Calculated properties

compound, symmetry, system, theory, result
AuTa4, "Fmmm, no. 69", +1.6% biaxial strain in the (001) plane, r2SCAN, distance from Au to its farthest first-shell neighbor 3.501 Å; (001) out-of-plane strain -1.643 %
AuAgPd2W2, "Imma, no. 74", -, r2SCAN, distance from Au to its farthest first-shell neighbor 2.974 Å
In2Au, "Pnma, no. 62", -, r2SCAN, distance from Au to its farthest first-shell neighbor 3.177 Å
AuEu, "Cmcm, no. 63", -1.6% biaxial strain in the (001) plane, PBEsol, distance from Au to its farthest first-shell neighbor 3.128 Å; (001) out-of-plane strain 1.857 %
AuCu5Mg8Ge2, "C2/m, no. 12", at 2 GPa, r2SCAN, distance from Au to its farthest first-shell neighbor 2.746 Å; relative volume change -2.525 %
SnAuYS3, "Cmcm, no. 63", +1.5% biaxial strain in the (001) plane, r2SCAN, distance from Au to its farthest first-shell neighbor 2.324 Å; (001) out-of-plane strain -0.570 %
AuCu5, Pmmn, +1.5% uniaxial strain along [001], r2SCAN, distance from Au to its farthest first-shell neighbor 2.687 Å; average transverse strain -0.532 %